Simulation summary

[DFT-r2SCAN] fcc titanium: DOS within ~0.2 eV of E_F = 1.569 states/eV per atom, mean Fermi velocity ⟨v_F⟩ = 3.473 10⁵ m/s
[LDA (VWN)] CsCl-type CdSr(110) surface, 16.9 Å slab: DOS within ~0.2 eV of E_F = 0.878 states/eV per atom